DFT results

interstitial C at the asymmetric 31° grain boundary (-5 -3 4)/(-3 2 1) in θ-CuAl2, site ranked 68 of 95 from the most stable by a learned potential, 0.91 solute atoms per nm² by LAK + Landauer transport (remark: the same calculation in r2SCAN missed its lab check on pure metals' clean boundaries; it moved off that site as it relaxed) → ΔRA relative to the clean boundary 0.116 fΩ m², resistance–area product (RA) 1.15 fΩ m², ⟨R⟩ for electrons impinging from the (-5 -3 4) grain 52.4 %, ⟨R⟩ for electrons impinging from the (-3 2 1) grain 50.9 %, Landauer–Büttiker conductance per unit area 0.4492 ×10¹⁵ S/m²
P substitutionals on Ti sites at the (011) TB in C54 TiSi₂, solute density 3.53 per nm², axis labels chosen so that a < b < c by LAK + Landauer transport (remark: the same calculation in r2SCAN missed its lab check on pure metals' clean boundaries; may not be converged) → ΔRA relative to the clean boundary 1.22 fΩ m², resistance–area product (RA) 2.03 fΩ m², 1 − T̄ (T̄ = mean electron transmission probability) 55.5 %, Landauer–Büttiker conductance per unit area 0.2735 ×10¹⁵ S/m²